DFT results

formula; symmetry; case; theory; remark; result
HfFe2; Fd-3m; -; RPBE; doubtful: it includes the strain energy of another functional's geometry; heat of formation -0.30 eV/atom
FeCo3S8; R-3; +1% biaxial strain in the (0001) plane; HSEsol; -; net magnetization 0.25 Bohr magnetons per atom
Hf2CB; R-3m; -; DFT (LDA); -; "DOS near E_F (about ±0.2 eV) 0.382 states/eV per atom; Fermi velocity averaged over the Fermi surface 5.962 10⁵ m/s"
CaCdC2O6; R-3; -; DFT-r2SCAN; -; computed smallest direct gap 4.975 eV
TiReSi; P-62m; +2% uniaxial strain along [0001]; DFT-PBE; -; "DOS near E_F (about ±0.2 eV) 0.261 states/eV per atom; strain energy 4.539 meV per atom; applied uniaxial stress (σ > 0 for tension) 4.928 GPa"
RhIrO4; Cmmm; (100) biaxial strain, ε = +2%; PW91; -; computed bandgap 0.00 eV
GeSi7; R3m; -3% biaxial strain in the (0001) plane; DFT (LDA); -; "lattice constant a 3.730 angstrom; lattice parameter c 38.17 angstrom; crystal density 2.917 g/cm3; mean nearest-neighbour distance 2.309 angstrom; shortest Ge–neighbor distance in the first coordination shell 2.322 angstrom; longest Ge bond length in the first coordination shell 2.376 angstrom"
AuSn8Sb; C222; (001) biaxial strain, ε_∥ = +2.25%, ε_⊥ = 0; AM05; -; computed bandgap 0.00 eV